Within LDA, Y/Nb co-substituted Pca2₁ ZrO₂ (Y on 6.25% of cation sites, Nb on 6.25% of cation sites) (σ = 0, Zr₂₈Y₂Nb₂O₆₄ SQS (one configuration), homogeneous P reversal through Pbcm, O anions traversing the metal planes) (remark: the same calculation in r2SCAN+rVV10 missed its lab check; real films switch at far lower fields) is found to have an intrinsic coercive field from max. dE/dP along the path, forward switching of 14.3 MV/cm and an intrinsic coercive field for backward switching, from the steepest slope of the energy path of 14.5 MV/cm.
Ca/O co-substituted zinc-blende Al₀.₆₇Sc₀.₃₃N with cation-site Ca and anion-site O fractions of 2.08% and 2.08% respectively (unstressed, disorder represented by a single Al₃₁Sc₁₆CaN₄₇O quasirandom cell) was studied in r2SCAN (remark: not checked against measurements), where its energy referenced to the wurtzite polymorph equals 113.1 meV per formula unit.
surface decomposition of SiF₂N(CH₃)₂* to SiFN(CH₃)₂* + F* on the Si termination of CoSi₂(111) was studied in rev-vdW-DF2 (remark: not checked against measurements), where its reaction energy E_rxn, non-interacting separate adsorbates equals 0.79 eV.
Within HSE06 on r²SCAN+rVV10 geometries, Si-doped monoclinic (P21/c) ZrO₂ with 6.25% of the cation sites substituted, the dopants filling adjacent cation planes in turn, normal to the polar phase's c axis (Zr₃₀Si₂O₆₄ supercell, cell shape and volume relaxed to zero stress) (remark: not checked against measurements; the monoclinic phase is strongly distorted) is found to have a theoretical electronic band gap (counting any defect levels) of 5.4 eV.
Within PBEsol, the Cu_6 cluster on α-cristobalite SiO₂(101) (4.9 Si-H/nm²) (best structure from the search, no reaction with the substrate) (remark: the same calculation in r2SCAN+rVV10 missed its lab check; rests on an intact structure that is metastable against reacting with the surface; a cluster changed between flat and heaped in this method; the flat form isn't level) is found to have an energy gain per atom on clustering of isolated adatoms (positive if clustering is favourable) of 2.30 eV, a formation energy per metal atom (reference: bulk metal) of 1.56 eV, an Eb = (E_slab + n E_atom − E_cluster/slab)/n of 2.51 eV, a fragmentation energy into adsorbed clusters of 4 and 2 atoms of 2.76 eV and a fragmentation energy into adsorbed clusters of 3 and 3 atoms of 4.34 eV.
Within r2SCAN, an O atom (bonded to 3 In and 1 Ga; 2.87 Å from the defect) at interstitial H (charge -1; as a hydroxyl; nearest metals Ga at 2.5 Å, In at 2.5 Å, Ga at 2.5 Å, Ga at 2.8 Å and In at 2.9 Å) in In-Ga-O in the amorphous phase (In:Ga at. ratio 1:5) (remark: not checked against measurements; a learned potential made the glass; metals trap two of the electrons, and in HSE06 such forms are almost never as stable as charge +1; without the cell's charged background, about 0.2 eV higher per unit of positive charge; with the core hole its sign may differ) is found to have an initial-state oxygen 1s core-electron binding energy minus its mean value in the film without defects of -0.03 eV and an initial-state O 1s core-level binding energy shift relative to the same atom in the defect-free structure of 0.06 eV.
Within r2SCAN, an ordered alloy with Ga on 1 of 8 Al sites in AlN (P63mc) (wurtzite structure, neutral Al7GaN8 cell of symmetry P3m1, in shear on (10-10) along [-12-10], other stresses relaxed) (remark: not checked against measurements; earlier instabilities weren't tested) is found to have an ideal shear strength (ISS) taken as the first peak in true stress of 20.2 GPa, a γ_eng at τ_peak of 24.5 % and a change in ideal shear strength relative to the pure host of 1.2 %.
The band of the O-H stretch of hydrogen-bonded OH bonded to Si (one mode per cell) at the reacting site after the step O-H* + SiMe3(NMe2) → O-SiMe3* + HNMe2 on 4H-SiC(0001) surface with each topmost Si atom terminated by one OH group (1.0 nm² surface cell) was studied in PBEsol (remark: not checked against measurements; an idealized termination; the product may have lower forms; rough, from few k-points), where its integrated IR absorption intensity per cell, summed over both in-plane polarisations equals 340 km/mol.